{"compound": "Ga₂Ta₃", "space_group": "P4/mbm", "system": "+2% biaxial strain parallel to (110)", "method": "DFT (r2SCAN)", "density of states N(E) averaged over approximately E_F ± 0.2 eV [states/eV per atom]": 0.324, "strain energy [meV per atom]": 13.99, "average in-plane stress (tensile positive) [GPa]": 6.650}
{"compound": "TaNbMo3", "space_group": "R3m", "method": "DFT (r2SCAN)", "density of states N(E) averaged over approximately E_F ± 0.2 eV [states/eV per atom]": 0.475}